* Al2Te3 in P-3m1, +2.4% uniaxial strain along [11-20]: LDA (VWN) N(E) within ~0.2 eV of E$_{F}$ 0.337 states/eV per atom
* Cs$_{2}$IBr in #225, +1.6% (001) biaxial strain, out-of-plane dimension fixed: PBEsol0 computed direct gap E$_{g}$,dir 5.697 eV
* IrPtCu6 in P-6m2: LDA N(E) within ~0.2 eV of E$_{F}$ 0.618 states/eV per atom
* Ti5Cr2N7 in C2/m, C2/m order with 48% unlike pairs: revPBE computed energy band gap 0.0 eV